First-principles data

Task: estimate the MACE-MPA-0 (machine-learned potential) result for NiRh3 [R-3m, rhombohedral].
Answer: lowest zone-centre optic mode frequency (negative when imaginary) 92.29 cm⁻¹

Q: What does PET-MAD-S 1.6 (machine-learned potential) give for AlPd7 [P-1, triclinic]?
A: The lowest zone-centre optic mode frequency (negative when imaginary) is 80.33 cm⁻¹.

Q: What does PET-OMat-S (machine-learned potential) give for MnPdN2 [I-42d]?
A: The lowest zone-centre optic mode frequency (negative when imaginary) is 44.44 cm⁻¹.

Task: estimate the PET-OMat-S (machine-learned potential) result for AsCuSr [I41md, tetragonal].
Answer: lowest zone-centre optic mode frequency (negative when imaginary) 86.19 cm⁻¹